{"formula": "amorphous HfO2 with 6.7×10¹⁴ OH/cm²", "case": "reaction [I]* + HfCp(NMe2)3 → NMe2* + [I]Hf(C5H5)(NMe2)2 (HfCp(NMe2)3 = (cyclopentadienyl)tris(dimethylamido)hafnium) at a full inhibitor layer of iodoethane (bound by EtI → C2H5* + I*; 1.7 per nm²), less one molecule per cell,, 1.19 nm² periodic slab model", "xc": "r2SCAN+rVV10", "remark": "one patch of a glass that a learned potential made", "TS Hf···I distance, shorter reacting contact [angstrom]": 2.98, "longer of the two reacting Hf-I distances at the TS [angstrom]": 3.71, "TS N···Hf distance, shorter reacting contact [angstrom]": 2.14, "longer of the two reacting N-Hf distances at the TS [angstrom]": 3.22}
{"formula": "bare Ru(0001)", "case": "reaction HfI4 → HfI3* + I* at a full inhibitor layer of ethanol (bound by EtOH → C2H5O* + ½ H2; 5.7 per nm²), less one molecule per cell,, 1.57 nm² cell", "xc": "r2SCAN+rVV10", "remark": "the inhibitors move aside, over an unknown barrier", "reacting Hf–I bond distance at the saddle point [angstrom]": 4.11, "reacting I–Ru bond distance at the saddle point [angstrom]": 3.32}